Calculated properties

Hf$_2$PdH$_2$ (I4/mmm), r²SCAN geometry / PBEsol + Boltzmann transport with a constant mean free path (remark: the same calculation in r2SCAN missed its lab check) / apparent carrier conc. n$_{Hall}$ at 295 K (from magnitude of avg. R$_H$): 6.84 ×10²² cm⁻³ / Hall mobility μ$_H$ at 295 K per nanometer of mean free path: 1.09 cm2/V·s
LaOs$_2$Si$_2$ (I4/mmm), r²SCAN geometry / LAK + Boltzmann transport with a constant mean free path (remark: the same calculation in r2SCAN missed its lab check; so anisotropic that a polycrystal's value can lie far from the mean) / apparent carrier conc. n$_{Hall}$ at 295 K (from magnitude of avg. R$_H$): 1.95 ×10²² cm⁻³ / Hall mobility μ$_H$ at 295 K per nanometer of mean free path: 2.01 cm2/V·s
ScNiGa$_2$ (Cmcm), r2SCAN-relaxed structure, a < c < b / LAK + Boltzmann transport with a constant mean free path (remark: the same calculation in r2SCAN missed its lab check) / apparent carrier conc. n$_{Hall}$ at 295 K (from magnitude of avg. R$_H$): 1.85 ×10²² cm⁻³ / Hall mobility μ$_H$ at 295 K per nanometer of mean free path: 2.17 cm2/V·s
CsCu$_4$Se$_3$ (P4/mmm), r²SCAN geometry / r²SCAN with spin–orbit coupling + Boltzmann transport with a constant mean free path (remark: the same calculation in r2SCAN missed its lab check; so anisotropic that a polycrystal's value can lie far from the mean) / apparent carrier conc. n$_{Hall}$ at 295 K (from magnitude of avg. R$_H$): 0.613 ×10²² cm⁻³ / Hall mobility μ$_H$ at 295 K per nanometer of mean free path: 3.01 cm2/V·s
YReB4 (Pbam), r2SCAN structure, axes c < a < b / PBEsol + Boltzmann transport with a constant mean free path (remark: the same calculation in r2SCAN missed its lab check; the mean Hall coefficient's sign depends on the scattering that is assumed) / apparent carrier conc. n$_{Hall}$ at 295 K (from magnitude of avg. R$_H$): 2.14 ×10²² cm⁻³ / Hall mobility μ$_H$ at 295 K per nanometer of mean free path: 1.19 cm2/V·s
NiPdGe (P4/nmm), r²SCAN geometry / LAK + Boltzmann transport with a constant mean free path (remark: the same calculation in r2SCAN missed its lab check; the mean Hall coefficient's sign depends on the scattering that is assumed) / apparent carrier conc. n$_{Hall}$ at 295 K (from magnitude of avg. R$_H$): 1.04 ×10²² cm⁻³ / Hall mobility μ$_H$ at 295 K per nanometer of mean free path: 2.23 cm2/V·s
Sr$_2$Pd$_2$Al (Fdd2), relaxed using the r2SCAN functional, c the shortest axis and b the longest / PBEsol + Boltzmann transport with a constant mean free path (remark: the same calculation in r2SCAN missed its lab check; the mean Hall coefficient's sign depends on the scattering that is assumed) / apparent carrier conc. n$_{Hall}$ at 295 K (from magnitude of avg. R$_H$): 36.6 ×10²² cm⁻³ / Hall mobility μ$_H$ at 295 K per nanometer of mean free path: 0.0581 cm2/V·s
cubic antiperovskite La$_3$AlN, r²SCAN geometry / r²SCAN + Boltzmann transport with a constant mean free path (remark: this method missed its lab check; without dispersion, so weakly bound layers or chains may lie too far apart; the bands' parts of the mean Hall coefficient nearly cancel, so unequal scattering could change even its sign) / apparent carrier conc. n$_{Hall}$ at 295 K (from magnitude of avg. R$_H$): 4.03 ×10²² cm⁻³ / Hall mobility μ$_H$ at 295 K per nanometer of mean free path: 0.686 cm2/V·s
CaPdIn (Pnma), r2SCAN structure, axes b < a < c / LAK + Boltzmann transport with a constant mean free path (remark: the same calculation in r2SCAN missed its lab check; so anisotropic that a polycrystal's value can lie far from the mean) / apparent carrier conc. n$_{Hall}$ at 295 K (from magnitude of avg. R$_H$): 3.07 ×10²² cm⁻³ / Hall mobility μ$_H$ at 295 K per nanometer of mean free path: 1.19 cm2/V·s
CaPtAs (I4$_1$md), r²SCAN geometry / LAK + Boltzmann transport with a constant mean free path (remark: the same calculation in r2SCAN missed its lab check; so anisotropic that a polycrystal's value can lie far from the mean) / apparent carrier conc. n$_{Hall}$ at 295 K (from magnitude of avg. R$_H$): 1.72 ×10²² cm⁻³ / Hall mobility μ$_H$ at 295 K per nanometer of mean free path: 1.49 cm2/V·s
Zr$_3$Cu$_4$Ge$_2$ (P$\bar{6}$2m), r²SCAN geometry / PBEsol + Boltzmann transport with a constant mean free path (remark: the same calculation in r2SCAN missed its lab check) / apparent carrier conc. n$_{Hall}$ at 295 K (from magnitude of avg. R$_H$): 0.627 ×10²² cm⁻³ / Hall mobility μ$_H$ at 295 K per nanometer of mean free path: 2.91 cm2/V·s
LaPdCd (P$\bar{6}$2m), r²SCAN geometry / r²SCAN with spin–orbit coupling + Boltzmann transport with a constant mean free path (remark: the same calculation in r2SCAN missed its lab check) / apparent carrier conc. n$_{Hall}$ at 295 K (from magnitude of avg. R$_H$): 7.44 ×10²² cm⁻³ / Hall mobility μ$_H$ at 295 K per nanometer of mean free path: 0.463 cm2/V·s
B33 nickel titanium, r2SCAN-relaxed structure, a < c < b / r²SCAN + Boltzmann transport with a constant mean free path (remark: this method missed its lab check; the bands' parts of the mean Hall coefficient nearly cancel, so unequal scattering could change even its sign) / apparent carrier conc. n$_{Hall}$ at 295 K (from magnitude of avg. R$_H$): 3.59 ×10²² cm⁻³ / Hall mobility μ$_H$ at 295 K per nanometer of mean free path: 0.844 cm2/V·s
YCu (Pm-3m), r2SCAN structure / r²SCAN with spin–orbit coupling + Boltzmann transport with a constant mean free path (remark: the same calculation in r2SCAN missed its lab check) / apparent carrier conc. n$_{Hall}$ at 295 K (from magnitude of avg. R$_H$): 5.30 ×10²² cm⁻³ / Hall mobility μ$_H$ at 295 K per nanometer of mean free path: 1.04 cm2/V·s
CuNbTe$_2$ (P2$_1$/m), relaxed using the r2SCAN functional, b the shortest axis and c the longest / HSE06 + Boltzmann transport with a constant mean free path (remark: the same calculation in r2SCAN missed its lab check; so anisotropic that a polycrystal's value can lie far from the mean) / apparent carrier conc. n$_{Hall}$ at 295 K (from magnitude of avg. R$_H$): 1.31 ×10²² cm⁻³ / Hall mobility μ$_H$ at 295 K per nanometer of mean free path: 1.09 cm2/V·s
Sc5Re2C7 (Cmmm), r2SCAN structure, axes c < a < b / PBEsol + Boltzmann transport with a constant mean free path (remark: the same calculation in r2SCAN missed its lab check; so anisotropic that a polycrystal's value can lie far from the mean) / apparent carrier conc. n$_{Hall}$ at 295 K (from magnitude of avg. R$_H$): 0.897 ×10²² cm⁻³ / Hall mobility μ$_H$ at 295 K per nanometer of mean free path: 2.42 cm2/V·s
CsCu4S3 (P4/mmm), r2SCAN structure / LAK + Boltzmann transport with a constant mean free path (remark: the same calculation in r2SCAN missed its lab check; so anisotropic that a polycrystal's value can lie far from the mean) / apparent carrier conc. n$_{Hall}$ at 295 K (from magnitude of avg. R$_H$): 1.14 ×10²² cm⁻³ / Hall mobility μ$_H$ at 295 K per nanometer of mean free path: 1.76 cm2/V·s
TiPtSi (Pnma), relaxed using the r2SCAN functional, b the shortest axis and c the longest / r²SCAN + Boltzmann transport with a constant mean free path (remark: this method missed its lab check) / apparent carrier conc. n$_{Hall}$ at 295 K (from magnitude of avg. R$_H$): 0.131 ×10²² cm⁻³ / Hall mobility μ$_H$ at 295 K per nanometer of mean free path: 4.95 cm2/V·s
NbRuB (Pmma), r2SCAN-optimized geometry with lattice parameters b < c < a / r²SCAN + Boltzmann transport with a constant mean free path (remark: this method missed its lab check; so anisotropic that a polycrystal's value can lie far from the mean) / apparent carrier conc. n$_{Hall}$ at 295 K (from magnitude of avg. R$_H$): 1.32 ×10²² cm⁻³ / Hall mobility μ$_H$ at 295 K per nanometer of mean free path: 3.13 cm2/V·s
Ca5Pt3 (I4/mcm), r2SCAN structure / PBEsol + Boltzmann transport with a constant mean free path (remark: the same calculation in r2SCAN missed its lab check) / apparent carrier conc. n$_{Hall}$ at 295 K (from magnitude of avg. R$_H$): 5.96 ×10²² cm⁻³ / Hall mobility μ$_H$ at 295 K per nanometer of mean free path: 0.309 cm2/V·s
LuPdAl (P$\bar{6}$2m), r²SCAN geometry / r²SCAN + Boltzmann transport with a constant mean free path (remark: this method missed its lab check; the bands' parts of the mean Hall coefficient nearly cancel, so unequal scattering could change even its sign; so anisotropic that a polycrystal's value can lie far from the mean) / apparent carrier conc. n$_{Hall}$ at 295 K (from magnitude of avg. R$_H$): 9.92 ×10²² cm⁻³ / Hall mobility μ$_H$ at 295 K per nanometer of mean free path: 0.508 cm2/V·s
HfAu$_3$ (Pmmn), r2SCAN-relaxed structure, a < c < b / r²SCAN + Boltzmann transport with a constant mean free path (remark: this method missed its lab check; the bands' parts of the mean Hall coefficient nearly cancel, so unequal scattering could change even its sign; so anisotropic that a polycrystal's value can lie far from the mean) / apparent carrier conc. n$_{Hall}$ at 295 K (from magnitude of avg. R$_H$): 44.5 ×10²² cm⁻³ / Hall mobility μ$_H$ at 295 K per nanometer of mean free path: 0.0993 cm2/V·s
niobium triselenide (P2$_1$/m), relaxed using the r2SCAN functional, b the shortest axis and c the longest / HSE06 + Boltzmann transport with a constant mean free path (remark: the same calculation in r2SCAN missed its lab check; without dispersion, so weakly bound layers or chains may lie too far apart; so anisotropic that a polycrystal's value can lie far from the mean; numerically unsure, as it hardly conducts in one direction) / apparent carrier conc. n$_{Hall}$ at 295 K (from magnitude of avg. R$_H$): 0.0931 ×10²² cm⁻³
C14 Laves phase CsNa2 (P63/mmc), r2SCAN structure / HSE06 + Boltzmann transport with a constant mean free path (remark: the same calculation in r2SCAN missed its lab check) / apparent carrier conc. n$_{Hall}$ at 295 K (from magnitude of avg. R$_H$): 0.857 ×10²² cm⁻³ / Hall mobility μ$_H$ at 295 K per nanometer of mean free path: 2.03 cm2/V·s